Computed values

1. non-crystalline GeS2, one HF molecule, diffusion bottleneck in a single cell, its center 2.37 Å from the closest atom of the guest-free glass, closest contact d(H–S) = 2.02 Å: r2SCAN on r2SCAN+rVV10 geometries (remark: not checked against measurements; a learned potential made the glass) energy barrier for permeation from the gas phase to the highest saddle point on the most favourable path through the glass 0.03 eV, migration barrier from the lowest-energy site to the highest saddle point on the most favorable path through the glass 0.38 eV